{"formula": "elemental silicon (Si)", "sg": "Fd-3m, no. 227", "case": "chromium interstitial at the extrinsic Frank partial, Burgers vector 1/3⟨111⟩, line along ⟨110⟩, fault plane (111), core structure: 5/7 ring, with every atom fourfold, one defect per 15.4 Å of line", "xc": "DFT-r2SCAN", "remark": "this method missed its lab check", "defect–dislocation binding energy at EF = EV + 0.16 eV, positive for attraction [eV]": 0.38, "defect–dislocation binding energy at EF = EV + 0.42 eV, positive for attraction [eV]": 0.63}